First-principles data

Crystal; Space group; Case; Theory; Remark; Result; experiment
Ir₂Sc₂Ca₃Sr₃O₁₂; R32; -; r²SCAN; -; "ρ 6.09 g/cc; E_hull (compound itself excluded from the hull) 56 meV per atom; cohesive energy 5.86 eV per atom"; -
Hf3Ti3C2N3; P1; -; r²SCAN; -; total magnetic moment per atom 0.00 μ_B/atom; -
thallium tantalum sulfide Tl₃Ta₂₄S₁₆; P2; -; r²SCAN; -; total magnetic moment per atom 0.00 μ_B/atom; -
Ba2SrUO6; Fm-3m; -; HSE06; -; "calculated smallest valence-to-conduction band separation at the same k-point 4.29 eV; ρ 6.58 g/cc; E_hull (compound itself excluded from the hull) 76 meV per atom"; -
Re₄CN; P6̄m2; -; r²SCAN; -; E_f -0.07 eV per atom; -
zirconium manganese germanide Zr₂MnGe₂; P4/mbm; (100)-oriented surface; r²SCAN; -; work function Φ 3.98 eV; -
TmLu₃Al₈ intermetallic; P3m1; -; r²SCAN; 4f moments left out; total magnetic moment per atom 0.00 μ_B/atom; -
manganese palladium germanide Mn₉Pd₁₀Ge₈; R3; -; r²SCAN; -; "G 36 GPa; E 98 GPa"; -
niobium tungsten boride Nb₂WB₂; P4/mbm; -; r²SCAN; -; "G 206 GPa; E 497 GPa"; -
HfAu₂ intermetallic; I4/mmm; -; r²SCAN; the magnetic order is undecided; total magnetic moment per atom 0.06 μ_B/atom; -
lead hafnium oxide PbHf₃O₈; P2; substitutional Nb impurity at the Hf site; the study of a defect in HSE06 (on r2SCAN's structures); -; "EC − ED of the dopant (HSE06) 1.00 eV; EA − E_VBM of the defect (HSE06) 2.94 eV; deepest defect level from the nearest band edge (HSE06) 1.00 eV"; -
tungsten molybdenum sulfide W₃MoS₈; P6̄m2; neutral missing S atom; r2SCAN+D4; -; change in total supercell magnetisation on introducing a vacancy 0.00 Bohr magnetons; -
Mn₂FeOs₂Ir intermetallic; C2/m; -; r²SCAN; -; bulk modulus K 231 GPa; -
silver mercury indium selenide AgHg₂InSe₄; Cm; -; r2SCAN+rVV10; -; cell volume per atom 28.1 Å^3/atom; -
wurtzite MgTe; -; -; HSE06; -; calculated band-gap energy 3.30 eV; band gap = 3.49 eV (β, wurtzite, direct)
GaCdSbS; R3m; -; HSE06; -; "calculated smallest valence-to-conduction band separation at the same k-point 0.91 eV; calculated electronic band gap Eg with SOC included 0.69 eV"; -
gallium aluminum oxide GaAl₇O₁₂; R3̄; -; HSE06; -; calculated electronic band gap Eg with SOC included 7.41 eV; -
Cu₂Al₃ intermetallic; P3̄m1; (112̄0)-oriented surface; r²SCAN; -; surface energy 1.08 J/m^2; -
Sn₂InCuCo₂Ta₂Hf; P3m1; (112̄0)-oriented surface, nonmagnetic calculation; r²SCAN; -; surface energy 2.21 J/m^2; -
tantalum ruthenium telluride TaRuTe₂; P2/c; -; r²SCAN; -; E_f -0.28 eV per atom; -
cobalt gallium boride Co₂₁Ga₂B₆; Fm3̄m; -; r²SCAN; -; total magnetic moment per atom 0.90 μ_B/atom; -
cesium nickel tungsten oxide Cs₂NiW₃O₁₂; R32; element: O; r²SCAN; -; E_f(V_O) at the surface -0.10 eV; -
KNbTeO6; Ima2; -; HSE06; -; calculated band-gap energy 4.31 eV; -
Cd16PdTe16; I-43m; (110) surface; r²SCAN; -; surface energy 0.23 J/m^2; -